First-principles data

formula & space group & system & functional & density of states within about 0.2 eV of the Fermi level [states/eV per atom] \\
\hline
TaWCo$_{6}$ & P-6m2 & - & AM05 & 0.977 \\
Nb$_{2}$TaN$_{3}$ & P-6m2 & at 4 GPa & LDA & 0.103 \\